Calculated properties

At the MACE-MPA-0 (machine-learned potential) level, AgInBr2 in P-3m1 (+4.5% biaxial strain in the (0001) plane) shows a volume of 32 Å³/atom.